Calculated properties

CH₃CH₂OH* dissociation to CH₃CH₂O* and H* on the Rh(111) surface at a Cp precoverage of 1.9 nm⁻², 1.57 nm² cell / harmonic transition-state theory on rev-vdW-DF2 (remark: this method missed its lab check on clean surfaces' barriers) / log10(kf/s⁻¹) at 200 °C 7.8 / log10(kf/s⁻¹) at 300 °C 8.7 / log10(kf/s⁻¹) at 400 °C 9.2 / log10 of the backward rate constant in site⁻¹ s⁻¹ at 300 °C and unit coverages 6.4
Co(CH₂CHCH₂)(CO)₃* ⟶ Co(CH₂CHCH₂)(CO)₂* + CO* on Co/Si-terminated CoSi(100) with an H areal density of 15.4 atoms per nm², 1.56 nm² cell / harmonic transition-state theory on optB88-vdW//rev-vdW-DF2 (remark: the same calculation in rev-vdW-DF2 missed its lab check on clean surfaces' barriers; an adsorbed state may be short-lived; may be too fast, as any rise to the separated fragments isn't counted) / log10(kf/s⁻¹) at 200 °C 10.4 / log10(kf/s⁻¹) at 300 °C 11.0 / log10(kf/s⁻¹) at 400 °C 11.4
the reaction Ir(EtCp)(chd)* → Ir(cyclo[CH2CHCHCHCHCH])(EtCp)* + H* on Ir(211) precovered with 7.7 O per nm², 1.82 nm² cell, chd: 1,3-cyclohexadiene / harmonic transition-state theory on r2SCAN+rVV10//rev-vdW-DF2 (remark: the same calculation in rev-vdW-DF2 missed its lab check on clean surfaces' barriers; an adsorbate's ring lies on the surface, and has nearly left its metal; a lower path may have been missed; may be too fast, as any rise to the separated fragments isn't counted) / log10(kf/s⁻¹) at 200 °C 12.3 / log10(kf/s⁻¹) at 300 °C 12.4 / log10(kf/s⁻¹) at 400 °C 12.5
reaction Si₃H₈* → SiH₃SiH₂* + SiH₃* on Si-terminated CoSi₂(111) whose surface already holds 1.8 PF₃ per nm², 1.12 nm² cell / harmonic transition-state theory on r2SCAN+rVV10//rev-vdW-DF2 (remark: the same calculation in rev-vdW-DF2 missed its lab check on clean surfaces' barriers) / log10(kf/s⁻¹) at 200 °C 2.8 / log10(kf/s⁻¹) at 300 °C 4.3 / log10(kf/s⁻¹) at 400 °C 5.3 / log₁₀ of the reaction probability per gas-surface collision at 300 °C, without blocking by the layer -7.5
conversion of adsorbed WF₆ and adsorbed aluminum into adsorbed WF₅ and adsorbed AlF on W(110) / harmonic transition-state theory on rev-vdW-DF2 (remark: this method missed its lab check on barriers; an adsorbed state has a lower form, perhaps behind a barrier; the saddle is only one stage's, and another may be higher; DFT didn't follow the whole path) / log10 of the forward rate constant in site⁻¹ s⁻¹ at 200 °C and unit coverages 10.1 / log10 of the forward rate constant in site⁻¹ s⁻¹ at 300 °C and unit coverages 10.5 / log10 of the forward rate constant in site⁻¹ s⁻¹ at 400 °C and unit coverages 10.8
CH₃CH(CH₃)OH* → CH₃CH(CH₃)O* + H* on Ru(0001) precovered with 9.8 CO/nm², 1.02 nm² cell / harmonic transition-state theory on rev-vdW-DF2 (remark: this method missed its lab check on clean surfaces' barriers; the barrier may be too high, as the path starts above the reactants' lowest state; may be too fast, as any rise to the separated fragments isn't counted) / log10(kf/s⁻¹) at 200 °C 3.8 / log10(kf/s⁻¹) at 300 °C 5.3 / log10(kf/s⁻¹) at 400 °C 6.4
AlH(CH₃)F* → AlH(CH₃)* + F* on Al/Ru-terminated RuAl(110) / harmonic transition-state theory on r2SCAN+rVV10//rev-vdW-DF2 (remark: the same calculation in rev-vdW-DF2 missed its lab check on barriers; the slab's lower magnetic state isn't used) / log10(kf/s⁻¹) at 200 °C 8.4 / log10(kf/s⁻¹) at 300 °C 9.4 / log10(kf/s⁻¹) at 400 °C 10.1 / log10 of the backward rate constant in site⁻¹ s⁻¹ at 300 °C and unit coverages 13.1 / log10 of the reactive sticking coefficient at 300 °C 0.0
AlHF* → AlH* + F* on the Al-terminated Ni₂Al₃(101̄1) surface / harmonic transition-state theory on r2SCAN+rVV10//rev-vdW-DF2 (remark: the same calculation in rev-vdW-DF2 missed its lab check on barriers) / log10(kf/s⁻¹) at 200 °C 9.2 / log10(kf/s⁻¹) at 300 °C 9.8 / log10(kf/s⁻¹) at 400 °C 10.2 / log10 of the backward rate constant in site⁻¹ s⁻¹ at 300 °C and unit coverages 7.8
decomposition of adsorbed CHCC to adsorbed CH and adsorbed C2 on Si/Ti-terminated Ti₅Si₃(0001) / harmonic transition-state theory on optB88-vdW//rev-vdW-DF2 (remark: the same calculation in rev-vdW-DF2 missed its lab check on barriers; the program warned about an electronic state) / log10(kf/s⁻¹) at 200 °C -1.2 / log10(kf/s⁻¹) at 300 °C 1.3 / log10(kf/s⁻¹) at 400 °C 3.1
reaction Al(C2H5)2(dmap)* → Al(C2H5)(dmap)* + C2H5* on Al/Cu-terminated η2-CuAl(001) (axes b < c < a), dmap: 1-dimethylamino-2-propoxide / harmonic transition-state theory on rev-vdW-DF2 (remark: this method missed its lab check on barriers; the barrier may be too low, as DFT didn't follow the whole path; the barrier may be far too high, as the path may not begin at the reactant's lowest pose) / log10(kf/s⁻¹) at 200 °C 7.9 / log10(kf/s⁻¹) at 300 °C 8.9 / log10(kf/s⁻¹) at 400 °C 9.5 / log10 of the backward rate constant in site⁻¹ s⁻¹ at 300 °C and unit coverages 5.8 / log10 of the reactive sticking coefficient at 300 °C 0.0
CH₃C(CH₃)NH* → CH₃C(CH₃)N* + H* on the Al-terminated NiAl(100) surface / harmonic transition-state theory on optB88-vdW//rev-vdW-DF2 (remark: the same calculation in rev-vdW-DF2 missed its lab check on barriers) / log10(kf/s⁻¹) at 200 °C 0.8 / log10(kf/s⁻¹) at 300 °C 3.3 / log10(kf/s⁻¹) at 400 °C 5.1 / log10 of the backward rate constant in site⁻¹ s⁻¹ at 300 °C and unit coverages -1.6 / log10 of the reactive sticking coefficient at 300 °C 0.0
reaction Al(CH3)3* → Al(CH3)2* + CH3* on Al-terminated γ-TiAl(110) precovered with 8.8 Cl per nm², 1.37 nm² cell / harmonic transition-state theory on optB88-vdW//rev-vdW-DF2 (remark: the same calculation in rev-vdW-DF2 missed its lab check on clean surfaces' barriers; the surface itself rearranges; the layer rearranges into a lower form than its reference; an adsorbed state may be short-lived; the layer has a lower arrangement that the search missed; counts from the reactant's rearranged layer; the search may have missed a lower arrangement of the layer; may include a further rebuilding of the surface; the layer is metastable) / log10(kf/s⁻¹) at 200 °C 7.9 / log10(kf/s⁻¹) at 300 °C 8.7 / log10(kf/s⁻¹) at 400 °C 9.4